Simulation summary

1. trigonal Sr3Se2S in P-3m1, trigonal, 600 K: r2SCAN+rVV10 κph ∥ a 4.0 W/m-K, κL,b 4.0 W/m-K, LTC along the c-axis 3.9 W/m-K
2. tetragonal Ta2NiRuSn2 in I-42d, tetragonal, 300 K: r2SCAN meta-GGA κph ∥ a 13 W/m-K, κL,b 13 W/m-K, LTC along the c-axis 12 W/m-K
3. trigonal InHfTaO6 in P-31c, trigonal, 600 K: r2SCAN meta-GGA lattice thermal conductivity 3.9 W/m-K, kL (no isotope scattering) 3.9 W/m-K, κ_lat (grain size 100 nm) 2.9 W/m-K, phonon thermal diffusivity Dph 1.3 mm²/s, isochoric volumetric heat capacity 3.11 MJ/(m³ K), anharmonic linewidth/frequency (heat-capacity-weighted, %) 4.7
4. SrLaAsSe in R3m, at 300 K: r2SCAN+rVV10 κph ∥ a 9.9 W/m-K, κL,b 9.9 W/m-K, LTC along the c-axis 7.2 W/m-K
5. orthorhombic Na3BaSr2Sb3 in Amm2, orthorhombic, 300 K: r2SCAN+rVV10 κph ∥ a 2.7 W/m-K, κL,b 2.0 W/m-K, LTC along the c-axis 2.0 W/m-K
6. MgCd3Te4 in Amm2, at 300 K: r2SCAN+rVV10 κph ∥ a 4.2 W/m-K, κL,b 3.8 W/m-K, LTC along the c-axis 3.9 W/m-K
7. rhombohedral BaMg3(CO3)4 in R32, rhombohedral, 600 K: r2SCAN meta-GGA κph ∥ a 1.7 W/m-K, κL,b 1.7 W/m-K, LTC along the c-axis 1.2 W/m-K
8. Ca2(AsO4)Cl in Pbcm, at 600 K: r2SCAN meta-GGA lattice thermal conductivity 1.4 W/m-K, kL (no isotope scattering) 1.4 W/m-K, κ_lat (grain size 100 nm) 1.4 W/m-K, phonon thermal diffusivity Dph 0.57 mm²/s, isochoric volumetric heat capacity 2.49 MJ/(m³ K), anharmonic linewidth/frequency (heat-capacity-weighted, %) 6.0